DFT results

Task: estimate the PBE+SOC result for a sheet of InGaS2 (remark: doubtful).
Answer: IP 6.18 eV